Calculated properties

Compound & Space group & Functional & Structural energy difference relative to the P63/m form [meV/atom] \\
\hline
gamma-Si3N4 & Fd-3m & PET-OMAD-S+D3(BJ) (machine-learned potential) & 20.00 \\